{"compound": "W2IrPt", "space_group": "Cmmm", "method": "DFT (LDA)", "electronic DOS in a window of about ±0.2 eV centered on the Fermi energy [states/eV per atom]": 0.602}
{"compound": "SnGe", "space_group": "P-6m2, #187", "system": "+1.5% [0001] uniaxial strain", "method": "MS0", "electronic DOS in a window of about ±0.2 eV centered on the Fermi energy [states/eV per atom]": 0.032}